crystal, symmetry, case, theory, electron affinity [eV]
LuInO₃ (100), Pnma, 11.4 Å slab, HSE06, 3.5
Hf₂PtS₃Se₃, -, two-dimensional crystal, PBEsol, 4.7
SrMgGe, Pnma, "(001) surface, 16.9 Å film", HSE06, 2.1
Sr₃AsBi (100), Pmmn, 9.6 Å slab, r2SCAN, 3.4
SiSbTe3, R-3, "sheet, 2 layers", optPBE-vdW, 4.3
CdZn₂O₃ (100), I-4m2, 5.0 Å slab, WC, 4.2
TiSnS₄ (110), Imma, 5.0 Å slab, PBEsol, 5.3
CdHg4SSe4, I-4m2, "(100) surface, 6.4 Å film", vdW-DF2, 5.1
HPbOI, Pnma, "(010) surface, 8.3 Å film", vdW-DF-C09, 2.5
Ce2N2Se, P-3m1, "(11-20) surface, 7.8 Å film", HSE12, 2.4
B₄NP₂As (010), Cm, 6.1 Å slab, HSE06, 4.2
scheelite scandium orthovanadate (001), -, 10.6 Å slab, PBEsol, 5.3